{"compound": "hafnium disulfide (HfS2)", "space_group": "R-3m", "system": "sheet, 2L", "method": "rVV10", "hole mass (harmonic mean over directions) [m_e]": 0.265}
{"compound": "In2Ga2BAs5", "space_group": "Cm", "method": "r²SCAN", "hole mass (harmonic mean over directions) [m_e]": 0.085}
{"compound": "HgZn2Te3", "space_group": "Cc", "method": "r2SCAN-L", "hole mass (harmonic mean over directions) [m_e]": 0.155}
{"compound": "LiCN4H2O", "space_group": "P-1", "system": "sheet, 2L", "method": "rVV10", "remark": "doubtful", "hole mass (harmonic mean over directions) [m_e]": 7.678}
{"compound": "Nb3TeCl7", "space_group": "P-3m1", "system": "sheet, 1 layer", "method": "r2SCAN+rVV10", "hole mass (harmonic mean over directions) [m_e]": 4.328}
{"compound": "Ag2InBS4", "space_group": "I-4", "method": "r²SCAN", "hole mass (harmonic mean over directions) [m_e]": 0.781}
{"compound": "MgS2C2O6F6", "space_group": "R-3", "system": "sheet, 2L", "method": "r2SCAN+D3(BJ)", "remark": "doubtful", "hole mass (harmonic mean over directions) [m_e]": 6.007}
{"compound": "ordered Mg0.5Zn0.375Cd0.125Te", "space_group": "C2", "method": "r²SCAN", "hole mass (harmonic mean over directions) [m_e]": 0.344, "energy of mixing from MgZnTe2 and MgCdTe2 in the I-42d structure [meV/atom]": 3.404}